Crystal; Symmetry; Method; Result
TaVN; P4/nmm; PBEsol; density of states within about 0.2 eV of the Fermi level 0.414 states/eV per atom
Cs2IrF6; P-3m1; LDA; "density of states within about 0.2 eV of the Fermi level 0.889 states/eV per atom; spin polarisation near the Fermi level -97.13 %; largest spin moment on one atom 0.483 μB"